Within MACE-MPA-0 (machine-learned potential), Mg4TiSiO8 (F-43m) is found to have a V/N of 10.3 Å3/atom.
SrSn2Si2 (P-3m1) ([0001] axis strained by +2.25%, remaining dimensions unchanged) was studied in DFT-PBEsol (remark: doubtful), where its mean density of states in a window of roughly ±0.2 eV centred on EF equals 0.275 states/eV per atom.